{"formula": "α-cristobalite SiO2(101) with 4.9 Q3 silanols per nm²", "case": "etch step (*O)2(*S)SiF + CH3F(g) → (*O)(*S)SiF2 + *OCH3 (CH3F breaking the Si-O back bond; S in place of one of the site's O neighbours), 1.63 nm² cell", "xc": "r²SCAN+rVV10", "length of the Si–F bond formed in the reaction, in the product geometry [Å]": 1.58, "length of the O–C bond formed in the reaction, in the product geometry [Å]": 1.43}
{"formula": "slab of Si(110) whose top-layer atoms are each capped with one F", "case": "etch step (*Si)(*SiF)2SiF + HF(g) → (*Si)(*SiF)SiF2 + *SiHF (HF breaking the Si-Si chain bond), 1.25 nm² cell", "xc": "r²SCAN+rVV10", "r(Si–F) (newly formed bond, product) [Å]": 1.61, "r(Si–H) (newly formed bond, product) [Å]": 1.51}